First-principles data

DD-PBE0 on HSE06 geometries predicts that Co_Sn in rutile SnO2 (charge -1, spin 2, about D2h symmetry, nucleus: Sn with 6 O at 2.06 to 2.07 Å, 5.86 Å from the atom with the most spin, mean of 4 alike) (remark: the isotropic part lacks core polarization) has an a_iso(¹¹⁹Sn) of 1.20 MHz and an A_dip(¹¹⁹Sn) (A∥ = A_iso + 2A_dip) of -0.14 MHz.